{"compound": "ordered Ba₀.₇₅Sr₀.₂₅ZrO₃", "space_group": "No. 6", "method": "rigid-ion Morse (force field)", "remark": "doubtful", "Voigt–Reuss–Hill shear modulus [GPa]": 102.9, "modulus of elasticity (Hill average) [GPa]": 259.5, "frequency of the highest optical mode at Γ in the computed cell [1/cm]": 942.7, "mixing energy relative to SrZrO₃ and BaZrO₃ in the Pnma structure [meV per atom]": 5.554, "ν (Hill average)": 0.261, "polycrystalline longitudinal sound velocity [km s⁻¹]": 7.293}
{"compound": "BiSbSTe₂", "space_group": "No. 160", "method": "PET-OMat-S+D3(BJ) (machine-learned potential)", "Voigt–Reuss–Hill shear modulus [GPa]": 20.70, "modulus of elasticity (Hill average) [GPa]": 52.60, "elastic stiffness constant C11 [GPa]": 75.71, "elastic stiffness constant C12 [GPa]": 23.46, "elastic stiffness constant C13 [GPa]": 26.84, "elastic stiffness constant C33 [GPa]": 46.42}
{"compound": "Mn₃ZnF₈", "space_group": "No. 10", "method": "SevenNet-0 (machine-learned potential)", "Voigt–Reuss–Hill shear modulus [GPa]": 26.70, "modulus of elasticity (Hill average) [GPa]": 72.28, "frequency of the highest optical mode at Γ in the computed cell [1/cm]": 444.0, "ν (Hill average)": 0.353, "polycrystalline longitudinal sound velocity [km s⁻¹]": 5.465, "polycrystalline transverse sound velocity [km s⁻¹]": 2.602}
{"compound": "Pb3ZrHf2O9", "space_group": "Cm", "method": "PBEsol", "Voigt–Reuss–Hill shear modulus [GPa]": 60.42, "modulus of elasticity (Hill average) [GPa]": 157.9}
{"compound": "MnSiSb₂", "space_group": "No. 156", "method": "PET-OMat-S (machine-learned potential)", "Voigt–Reuss–Hill shear modulus [GPa]": 6.66, "modulus of elasticity (Hill average) [GPa]": 18.78, "elastic stiffness constant C11 [GPa]": 36.41, "elastic stiffness constant C12 [GPa]": 23.33, "elastic stiffness constant C13 [GPa]": 40.31, "elastic stiffness constant C33 [GPa]": 100.4}
{"compound": "BiRuO₃", "space_group": "No. 161", "method": "MACE-MPA-0 (machine-learned potential)", "Voigt–Reuss–Hill shear modulus [GPa]": 36.33, "modulus of elasticity (Hill average) [GPa]": 99.26, "elastic stiffness constant C11 [GPa]": 211.5, "elastic stiffness constant C12 [GPa]": 155.1, "elastic stiffness constant C13 [GPa]": 92.66, "elastic stiffness constant C33 [GPa]": 116.0}
{"compound": "InGa₂AsP₂", "space_group": "No. 99", "method": "PET-OMAD-S (machine-learned potential)", "Voigt–Reuss–Hill shear modulus [GPa]": 30.01, "modulus of elasticity (Hill average) [GPa]": 78.34, "elastic stiffness constant C11 [GPa]": 134.2, "elastic stiffness constant C12 [GPa]": 62.71, "elastic stiffness constant C13 [GPa]": 31.59, "elastic stiffness constant C33 [GPa]": 99.08}
{"compound": "Sr2ZrSnO6", "space_group": "P4/mmm", "method": "MACE-MPA-0 (machine-learned potential)", "Voigt–Reuss–Hill shear modulus [GPa]": 83.60, "modulus of elasticity (Hill average) [GPa]": 210.4, "elastic stiffness constant C11 [GPa]": 255.6, "elastic stiffness constant C12 [GPa]": 110.9, "elastic stiffness constant C13 [GPa]": 72.97, "elastic stiffness constant C33 [GPa]": 280.5}
{"compound": "ordered Ba₀.₅Sr₀.₅Hf₀.₅Ti₀.₅O₃", "space_group": "No. 47", "method": "MACE-MPA-0+D3(BJ) (machine-learned potential)", "Voigt–Reuss–Hill shear modulus [GPa]": 102.3, "modulus of elasticity (Hill average) [GPa]": 256.1, "frequency of the highest optical mode at Γ in the computed cell [1/cm]": 773.5, "ν (Hill average)": 0.252, "polycrystalline longitudinal sound velocity [km s⁻¹]": 6.733, "polycrystalline transverse sound velocity [km s⁻¹]": 3.877}
{"compound": "BiSbSeTe₂", "space_group": "No. 12", "method": "MACE-MPA-0+D3(BJ) (machine-learned potential)", "Voigt–Reuss–Hill shear modulus [GPa]": 17.85, "modulus of elasticity (Hill average) [GPa]": 45.51, "ν (Hill average)": 0.275}
{"compound": "FeCoNi₂", "space_group": "No. 25", "method": "PET-OMat-S (machine-learned potential)", "Voigt–Reuss–Hill shear modulus [GPa]": 77.50, "modulus of elasticity (Hill average) [GPa]": 203.9, "ν (Hill average)": 0.315, "polycrystalline longitudinal sound velocity [km s⁻¹]": 5.733, "polycrystalline transverse sound velocity [km s⁻¹]": 2.978, "Debye characteristic temperature from elastic data [K]": 445.8}
{"compound": "Ta₃VNb₂N₆", "space_group": "No. 157", "method": "PET-OMat-S (machine-learned potential)", "Voigt–Reuss–Hill shear modulus [GPa]": 166.8, "modulus of elasticity (Hill average) [GPa]": 421.4, "frequency of the highest optical mode at Γ in the computed cell [1/cm]": 675.1, "mixing energy relative to Ta₂NbN₃ and V₂NbN₃ in the P-62m structure [meV per atom]": -13.18, "ν (Hill average)": 0.264, "polycrystalline longitudinal sound velocity [km s⁻¹]": 7.021}